Computed values

We ran r²SCAN on the (010) surface of Ga2AlAs3 [Cc] (6.9 Å film) and found that its ionization energy is 5.36 eV. We ran PBEsol on the (101) surface of LaO₄Ta [I4₁/a, no. 88] (14.6-Å-thick slab) and found that its ionization energy is 5.24 eV. When the (100) surface of Ag₂Ba₂Se₅Th [C2/m, no. 12] (6.3-Å-thick slab) is calculated with r²SCAN, the ionization energy is 3.83 eV. We ran PBEsol on the (112̄0) surface of MgPb₂S₂Se [P3̄m1, no. 164] (8.1-Å-thick slab) and found that its ionization energy is 4.92 eV. We ran LDA on a 2D sheet of GaInSSe [P3m1, no. 156] (4 monolayers) (remark: doubtful) and found that its ionization energy is 5.89 eV. When the (010) surface of BiO₆Pb₂Sc [P2₁/c, no. 14] (5.8-Å-thick slab) is calculated with N12, the ionization energy is 4.98 eV. When the (100) surface of MgO₂Zn [P4̄m2, no. 115] (14.6-Å-thick slab) is calculated with r²SCAN, the ionization energy is 5.75 eV. We ran r²SCAN on the (010) surface of Sc2S3 [C2/c] (10.8 Å film) and found that its ionization energy is 6.15 eV.